Simulation summary

formula  symmetry  system  method  remark  result
TiCo7Ni  Imm2  -  EAM (force field)  -  cell volume per atom 11.8 Å³ per atom
Ti2NiAl3  P63/mmc  -  r2SCAN meta-GGA  doubtful  c44 102.3 GPa; Poisson's ratio (Hill) 0.196; polycrystalline longitudinal sound velocity 7.816 km s⁻¹; transverse wave speed cT in a polycrystalline solid 4.805 km s⁻¹; elastic Debye temperature θD 642.6 K
Ca2Pd2Bi(010)  C2/c  8.5 Å thin film  r2SCAN+SOC  -  specific surface energy 0.75 J/m^2
TaVN  P3m1  -  DFT-LDA  -  electronic density of states near the Fermi level (within about 0.4 eV) 0.538 states/eV per atom
Gd2AgZn(110)  P4/mmm  10.1 Å thin film  r2SCAN meta-GGA  -  specific surface energy 1.03 J/m^2
L21 MnRh2Al(110)  -  4.2 Å thin film  HSE06 hybrid DFT  -  computed energy band gap 0.00 eV
MgRuIrSn  F-43m  -  DFT (PBEsol)  -  electronic density of states near the Fermi level (within about 0.4 eV) 0.485 states/eV per atom
Sc2InAlN4  P4mm  -  DFT (PBEsol)  -  computed energy gap between occupied and unoccupied states 0.119 eV